{"compound": "hexagonal lanthana", "system": "cobalt dopant on a lanthanum site, charge -1, spin 3/2, about C3v symmetry, nucleus: La with 8 O at 2.35 to 3.24 Å, 5.32 Å from the atom with the most spin", "method": "DFT-HSE06", "remark": "hardly checked against measurements for such a metal; the isotropic part lacks core polarization", "¹³⁹La Fermi contact hyperfine coupling [MHz]": 1.19, "anisotropic ¹³⁹La hyperfine coupling constant b (A∥ = a + 2b) [MHz]": 0.35}